La$_{4}$Ag$_{3}$Ga$_{2}$ (space group #164) by DFT-r2SCAN → interband imaginary permittivity ε″ at 3 eV 9.2, interband imaginary permittivity ε″ at 5 eV 5.2
HfNbCu (space group #129) by DFT-r2SCAN → interband imaginary permittivity ε″ at 3 eV 20, interband imaginary permittivity ε″ at 5 eV 12
W$_{6}$Mo$_{2}$Cr (space group #69) by DFT-r2SCAN → interband imaginary permittivity ε″ at 3 eV 22, interband imaginary permittivity ε″ at 5 eV 23
Y$_{2}$Ru$_{3}$Si (space group #194) by DFT-r2SCAN → interband imaginary permittivity ε″ at 0.5 eV 91, interband imaginary permittivity ε″ at 0.75 eV 63, interband imaginary permittivity ε″ at 1 eV 53, interband imaginary permittivity ε″ at 1.25 eV 42, interband imaginary permittivity ε″ at 1.5 eV 29, interband imaginary permittivity ε″ at 2 eV 26
CuPt-type PdAg by DFT-r2SCAN → interband imaginary permittivity ε″ at 0.5 eV 21, interband imaginary permittivity ε″ at 0.75 eV 21, interband imaginary permittivity ε″ at 1 eV 23, interband imaginary permittivity ε″ at 1.25 eV 20, interband imaginary permittivity ε″ at 1.5 eV 18, interband imaginary permittivity ε″ at 2 eV 14
Pt9InSn2 (space group P4/mmm) by DFT-r2SCAN → interband imaginary permittivity ε″ at 0.5 eV 11, interband imaginary permittivity ε″ at 0.75 eV 19, interband imaginary permittivity ε″ at 1 eV 28, interband imaginary permittivity ε″ at 1.25 eV 33, interband imaginary permittivity ε″ at 1.5 eV 40, interband imaginary permittivity ε″ at 2 eV 45
Ti$_{2}$Ta$_{2}$C$_{3}$ (space group #12) by DFT-r2SCAN → interband imaginary permittivity ε″ at 3 eV 13, interband imaginary permittivity ε″ at 5 eV 10
CaPtBi (space group #186) by DFT-r2SCAN → interband imaginary permittivity ε″ at 0.5 eV 12, interband imaginary permittivity ε″ at 0.75 eV 6.7, interband imaginary permittivity ε″ at 1 eV 3.3, interband imaginary permittivity ε″ at 1.25 eV 10, interband imaginary permittivity ε″ at 1.5 eV 32, interband imaginary permittivity ε″ at 2 eV 8.2
In$_{3}$Ga$_{9}$Al$_{2}$ (space group #71) by DFT-r2SCAN → interband imaginary permittivity ε″ at 0.5 eV 225, interband imaginary permittivity ε″ at 0.75 eV 143, interband imaginary permittivity ε″ at 1 eV 113, interband imaginary permittivity ε″ at 1.25 eV 91, interband imaginary permittivity ε″ at 1.5 eV 64, interband imaginary permittivity ε″ at 2 eV 28
PdPtCuSb (space group #216) by DFT-r2SCAN → interband imaginary permittivity ε″ at 3 eV 11, interband imaginary permittivity ε″ at 5 eV 6.5
PdAgZn$_{2}$ (space group #10) by DFT-r2SCAN → interband imaginary permittivity ε″ at 0.5 eV 92, interband imaginary permittivity ε″ at 0.75 eV 31, interband imaginary permittivity ε″ at 1 eV 17, interband imaginary permittivity ε″ at 1.25 eV 8.6, interband imaginary permittivity ε″ at 1.5 eV 5.8, interband imaginary permittivity ε″ at 2 eV 3.8
Ca$_{2}$NiSn$_{6}$ (space group #38) by DFT-r2SCAN → interband imaginary permittivity ε″ at 3 eV 12, interband imaginary permittivity ε″ at 5 eV 6.1
ZrCu$_{2}$Cd (space group #225) by DFT-r2SCAN → interband imaginary permittivity ε″ at 3 eV 9.7, interband imaginary permittivity ε″ at 5 eV 15
TiWN$_{2}$ (space group #123) by DFT-r2SCAN → interband imaginary permittivity ε″ at 3 eV 2.9, interband imaginary permittivity ε″ at 5 eV 4.9
Sc2VInC (space group P4/mmm) by DFT-r2SCAN → interband imaginary permittivity ε″ at 3 eV 15, interband imaginary permittivity ε″ at 5 eV 8.8
ScCu4Si2 (space group P42/mnm) by DFT-r2SCAN → interband imaginary permittivity ε″ at 3 eV 12, interband imaginary permittivity ε″ at 5 eV 8.5
YNiCu$_{2}$Ga (space group #44) by DFT-r2SCAN → interband imaginary permittivity ε″ at 0.5 eV 114, interband imaginary permittivity ε″ at 0.75 eV 65, interband imaginary permittivity ε″ at 1 eV 36, interband imaginary permittivity ε″ at 1.25 eV 23, interband imaginary permittivity ε″ at 1.5 eV 18, interband imaginary permittivity ε″ at 2 eV 14
Y$_{2}$Ir$_{5}$B$_{2}$ (space group #166) by DFT-r2SCAN → interband imaginary permittivity ε″ at 0.5 eV 90, interband imaginary permittivity ε″ at 0.75 eV 57, interband imaginary permittivity ε″ at 1 eV 47, interband imaginary permittivity ε″ at 1.25 eV 35, interband imaginary permittivity ε″ at 1.5 eV 30, interband imaginary permittivity ε″ at 2 eV 28
CaNiBN (space group #129) by DFT-r2SCAN → interband imaginary permittivity ε″ at 3 eV 8.2, interband imaginary permittivity ε″ at 5 eV 4.2
ZrNb$_{5}$ (space group #65) by DFT-r2SCAN → interband imaginary permittivity ε″ at 0.5 eV 107, interband imaginary permittivity ε″ at 0.75 eV 52, interband imaginary permittivity ε″ at 1 eV 32, interband imaginary permittivity ε″ at 1.25 eV 20, interband imaginary permittivity ε″ at 1.5 eV 18, interband imaginary permittivity ε″ at 2 eV 16
ScHf$_{3}$Co$_{2}$ (space group #26) by DFT-r2SCAN → interband imaginary permittivity ε″ at 3 eV 20, interband imaginary permittivity ε″ at 5 eV 9.3
CaAg$_{2}$Au$_{4}$Ga (space group #166) by DFT-r2SCAN → interband imaginary permittivity ε″ at 0.5 eV 59, interband imaginary permittivity ε″ at 0.75 eV 70, interband imaginary permittivity ε″ at 1 eV 45, interband imaginary permittivity ε″ at 1.25 eV 35, interband imaginary permittivity ε″ at 1.5 eV 30, interband imaginary permittivity ε″ at 2 eV 18
HfZr$_{3}$ (space group #44) by DFT-r2SCAN → interband imaginary permittivity ε″ at 0.5 eV 30, interband imaginary permittivity ε″ at 0.75 eV 56, interband imaginary permittivity ε″ at 1 eV 41, interband imaginary permittivity ε″ at 1.25 eV 34, interband imaginary permittivity ε″ at 1.5 eV 37, interband imaginary permittivity ε″ at 2 eV 29
YPd12In3 (space group P4/mmm) by DFT-r2SCAN → interband imaginary permittivity ε″ at 0.5 eV 74, interband imaginary permittivity ε″ at 0.75 eV 46, interband imaginary permittivity ε″ at 1 eV 23, interband imaginary permittivity ε″ at 1.25 eV 21, interband imaginary permittivity ε″ at 1.5 eV 27, interband imaginary permittivity ε″ at 2 eV 29
Sc$_{3}$NiRh$_{2}$Sn$_{3}$ (space group #189) by DFT-r2SCAN → interband imaginary permittivity ε″ at 3 eV 17, interband imaginary permittivity ε″ at 5 eV 8.7
Hf$_{5}$Zn (space group #123) by DFT-r2SCAN → interband imaginary permittivity ε″ at 3 eV 13, interband imaginary permittivity ε″ at 5 eV 8.9
CaMg$_{3}$Cu$_{2}$ (space group #191) by DFT-r2SCAN → interband imaginary permittivity ε″ at 0.5 eV 135, interband imaginary permittivity ε″ at 0.75 eV 53, interband imaginary permittivity ε″ at 1 eV 26, interband imaginary permittivity ε″ at 1.25 eV 15, interband imaginary permittivity ε″ at 1.5 eV 9.3, interband imaginary permittivity ε″ at 2 eV 7.6
Ni6Ga2B (space group Fm-3m) by DFT-r2SCAN → interband imaginary permittivity ε″ at 3 eV 7.0, interband imaginary permittivity ε″ at 5 eV 8.8
Ca3InO (space group P63/mmc) by DFT-r2SCAN → interband imaginary permittivity ε″ at 0.5 eV 20, interband imaginary permittivity ε″ at 0.75 eV 20, interband imaginary permittivity ε″ at 1 eV 8.6, interband imaginary permittivity ε″ at 1.25 eV 5.3, interband imaginary permittivity ε″ at 1.5 eV 6.7, interband imaginary permittivity ε″ at 2 eV 20
Y$_{3}$Ru$_{2}$Hg (space group #123) by DFT-r2SCAN → interband imaginary permittivity ε″ at 3 eV 11, interband imaginary permittivity ε″ at 5 eV 7.5
La$_{4}$AsSe$_{3}$ (space group #65) by r²SCAN+rVV10 → interband imaginary permittivity ε″ at 3 eV 3.6, interband imaginary permittivity ε″ at 5 eV 6.7
MgNiPtGa (space group I-4m2) by DFT-r2SCAN → interband imaginary permittivity ε″ at 3 eV 14, interband imaginary permittivity ε″ at 5 eV 9.0